Computed values

Within r2SCAN+rVV10, the reaction HfCp(NMe2)3 → Hf(C5H5)(NMe2)2* + NMe2* (HfCp(NMe2)3 = (cyclopentadienyl)tris(dimethylamido)hafnium) on hydroxyl-covered (-111) face of monoclinic-phase HfO2 with 2.3 singly coordinated and 2.3 bridging OH species per nm² (lateral cell area: 1.31 nm²) (remark: not checked against measurements) is found to have a reaction energy (from the separated reactants to the adsorbed products, with the surface annealed) of -2.38 eV.